First-principles data

rev-vdW-DF2 run on reaction MoH2Cp2(g) + 4 SiCl4(g) + 4 H2(g) → MoSi2(s) + 2 cyclo[CH(SiCl3)CHCHCHCH](g) + 10 HCl(g) (remark: this method missed its lab check, putting depositions too far uphill) finished: electronic reaction energy = 5.90 eV, reaction free energy with each gas at 1 bar (200 °C) = 3.42 eV, reaction free energy with each gas at 1 bar (300 °C) = 2.90 eV, reaction free energy with each gas at 1 bar (400 °C) = 2.39 eV
r2SCAN+rVV10 run on α-cristobalite SiO2(101) with a single-silanol density of 4.9 nm⁻², gain peak (mostly the O-H stretch of hydrogen-bonded OH bonded to Si) in the infrared difference spectrum (after less before, reacting groups only, field normal to the surface, 20 cm-1 line width) of the step B-O-H* + Hf(NMe2)4 → B-O-Hf(NMe2)3* + HNMe2 (earlier: BCl3 binds at O-H and loses Cl as HCl, then H2O replaces the grafted group's Cl with OH, releasing HCl (twice)), 1.6 nm² cell (remark: not checked against measurements; the product may have lower forms) finished: infrared intensity gained (per cell, as that of one line of the same height) = 150 km/mol
rev-vdW-DF2 run on amorphous InGaZnO4 surface with 6.9 OH groups per nm², band of the antisymmetric C-H stretch of CH3 bonded to Si (the lower in wavenumber of 2 such; one mode per cell) at the reacting site after the step O-H* + O-SiMe2(NMe2)* → (O)2SiMe2* + HNMe2 (earlier: SiMe2(NMe2)2 binds at O-H and loses NMe2 as HNMe2), 1.2 nm² cell (remark: one small patch, and a learned potential made the glass; the product may have lower forms) finished: mean length of the stretching bonds = 1.106 Å
r2SCAN-D4/SMD//B3LYP-D4 run on cleavage of the SiH(OH)-Si back bond (the Si-Si bond) by aqueous HF and H3O⁺ on an edge of a ten-atom Si cluster capped with H, representing a Si(100) face, 3 further explicit waters, etchant at 1 mol/L, its parts already together, associative path (remark: this method missed its lab check) finished: Gibbs energy barrier at 25 °C (largest rise from the reactants or any minimum reached first) = 102.6 kJ/mol, log10 of the Eyring rate per bond in s⁻¹ (25 °C, 1 mol/L of preassociated etchant) = -5.2
DFT-HSE06 run on Si, complex formed by a C interstitial and a Bi substitutional (C_i–Bi_Si), net spin 0 μB at charge +1 and 1 μB at charge 0, in a metastable form at charge 0 (remark: other motions may carry the capture; such barriers missed their lab check, and real ones can be far lower) finished: Marcus capture barrier (electron capture at charge +1) = 0.25 eV
DFT-HSE06 run on AlN, complex formed by a Li-on-Al substitution and a Be-on-Al substitution (Li_Al–Be_Al), charge -1, spin 1, about C1 symmetry, nucleus: N with 1 Be at 1.78 Å, 2 Al at 1.89 to 1.91 Å and 1 Li at 2.18 Å, with the most spin finished: isotropic ¹⁴N hyperfine coupling a = 10.3 MHz, axial ¹⁴N hyperfine coupling b (A∥ = a + 2b) = 17.9 MHz, quadrupole coupling eQVzz/h of ¹⁴N = 5.69 MHz, field-gradient asymmetry η = 0.05, net spin on the atom (in its Voronoi cell) = 0.774 electrons, net s spin on the atom (in its PAW sphere) = 0.017 electrons
rev-vdW-DF2 with spin-orbit coupling run on monolayer ZrSe2 on a polar monolayer of α-In2Se3-type Al2Se3, 1×1 on 1×1 cells, the polar layer strained to fit, the polar layer's dipole away from ZrSe2, which lies on its sixfold side (remark: not checked against measurements) finished: valence band edge of ZrSe2 relative to the vacuum below the polar layer = -3.817 eV, conduction band offset (ZrSe2's edge minus the polar layer's) = -0.376 eV, conduction band edge of ZrSe2 relative to the vacuum below the polar layer = -3.581 eV
BEEF-vdW on rescaled rev-vdW-DF2 geometries run on Nb in place of one Ni atom 1.6 Å below the Ni/Si-terminated NiSi(010) surface, axes b < a < c (remark: the same calculation in rev-vdW-DF2 missed its lab check on pure metals; metastable, as a structure with a displaced host atom lies lower) finished: substitution energy (Nb taken from solid Nb, Ni returned to ferromagnetic solid Ni) = 0.74 eV, segregation energy (from the like site 5.0 Å deep, negative if this site is favored) = -1.11 eV
r2SCAN+rVV10 run on hexagonal La2O3(0001) hydroxylated to 10.0 OH/nm², reaction O-AlEt2* + H2O → O-AlEt(OH)* + C2H6 (co-reactant's ligand exchange; following O-H* + AlEt3 → O-AlEt2* + C2H6; the grafted Al is bonded to one O and one OH of the surface), 1.20 nm² cell (remark: the saddle covers only a later part of the step) finished: Al-O distance at the transition state (a bond that the reaction forms) = 1.81 Å, H-O distance at the transition state (a bond that the reaction forms) = 0.99 Å, H-C distance at the transition state (a bond that the reaction forms) = 1.89 Å, O-H distance at the transition state (a bond that the reaction breaks, shorter of two) = 1.03 Å, O-H distance at the transition state (a bond that the reaction breaks, longer of two) = 1.76 Å, Al-C distance at the transition state (a bond that the reaction breaks) = 2.60 Å
DFT-r2SCAN run on Ta (space group Im-3m, #229), complex formed by the vacancy and a N interstitial (V_Ta–N_i) finished: relaxation volume (216-site supercell) = -2.9 Å³, distance from the defect atom to the nearest Ta atom = 2.12 Å, distance from the N defect atom to the center of the vacant site = 1.58 Å, Bader charge of the N defect atom = -1.74 e
PBEsol on HSE06 geometries run on rutile SnO2, complex formed by a Sb-on-Sn substitution and a Ga-on-Sn substitution (Sb_Sn–Ga_Sn), charge +1, spin 1/2, about Cs symmetry, nucleus: Ga with 6 O at 1.96 to 2.16 Å, part of the defect, 2.16 Å from the atom with the most spin (remark: the isotropic part lacks core polarization) finished: isotropic ⁶⁹Ga hyperfine coupling a = -38.8 MHz, axial ⁶⁹Ga hyperfine coupling b (A∥ = a + 2b) = 0.43 MHz
r2SCAN+rVV10 run on hydroxylated monoclinic ZrO2(001), with 7.5 bridging OH per nm², C atom (in C6H18HfN3; bonded to 3 H and N; one of 6 alike) of the adsorbed product of the step O-H* + Hf(NMe2)4 → O-Hf(NMe2)3* + HNMe2, coverage 0.93 per nm² (remark: the product may have lower forms) finished: shortest bond length C-H = 1.09 Å, longest bond length C-H = 1.10 Å, bond length C-N = 1.45 Å, height above the adsorbate-free surface's top heavy atom = 3.9 Å